At the r2SCAN+rVV10 level, SrPt2Bi2 (P4/nmm, no. 129) shows a mean atoms-in-molecules (AIM) basin volume for Sr of 20.3 Å³, a mean atoms-in-molecules (AIM) basin volume for Pt of 27.3 Å³ and a mean atoms-in-molecules (AIM) basin volume for Bi of 25.8 Å³.

At the r2SCAN meta-GGA level, SrAu9In2 (R-3m, no. 166) shows a mean atoms-in-molecules (AIM) basin volume for Sr of 18.6 Å³, a mean atoms-in-molecules (AIM) basin volume for Au of 20.8 Å³ and a mean atoms-in-molecules (AIM) basin volume for In of 21.5 Å³.